Computed values

compound  space group  case  functional  result
PtPd3P  C2/m  (100) surface, 10.9 Å film  r2SCAN  calculated VBM–CBM gap 0.00 eV
Hf2Zn3  -  slab cut parallel to the (001) plane, thickness ≈ 8 Å, In substituted for the outermost Zn  r2SCAN  WF 4.28 eV